Simulation summary

Cu3Au-type HfPt3 | r²SCAN+SOC | electronic DOS in a window of about ±0.2 eV centered on the Fermi energy: 0.054 states/eV per atom
TiNbV2N4 (space group P3m1, trigonal) | HSE | volume: 10.7 Å3/atom
Ta2NbGa2 (space group P4/mbm, tetragonal) | GGA-PBEsol | frequency of the lowest Γ-point optical mode (negative values denote imaginary frequencies): 76.64 cm-1
BaSF (space group C2/m, monoclinic) | GGA-PBEsol | frequency of the lowest Γ-point optical mode (negative values denote imaginary frequencies): 70.39 cm-1
ordered Sc0.25Ga0.5Al0.25N (space group Cmmm, orthorhombic), +3% isotropic strain within the (010) plane | TPSS | volume: 10.1 Å3/atom
NbSi4C2Ge3 (space group Imm2) | MACE-MPA-0 (machine-learned potential) (remark: without LO-TO splitting) | highest-frequency Γ mode without LO–TO splitting: 581 cm-1
ordered Cs0.5K1.5ZnSe2 (space group Cm, monoclinic) | PET-MAD-S 1.6 (machine-learned potential) | formation energy from the elements: -1.24 eV atom⁻¹
CrNb (space group Pm-3m, cubic) | LDA | electronic DOS in a window of about ±0.2 eV centered on the Fermi energy: 0.785 states/eV per atom | Fermi-surface average of v_F: 5.957 10⁵ m/s
Cu2SnS3 (space group Imm2), -1% biaxial strain in the (001) plane | MACE-MPA-0 (machine-learned potential) (remark: without LO-TO splitting) | highest-frequency Γ mode without LO–TO splitting: 331 cm-1
BaCu2Al (space group C2/m, monoclinic) | r²SCAN+D3(BJ)-ATM | volume: 22.6 Å3/atom
Sr2AlGeP (space group P21/m, monoclinic), with the lattice vectors of Ca2AlGeP | GGA-PBEsol | electronic DOS in a window of about ±0.2 eV centered on the Fermi energy: 0.045 states/eV per atom
ZrIr2In (space group I4/mmm, tetragonal) | r²SCAN | calculated VBM–CBM gap: 0.00 eV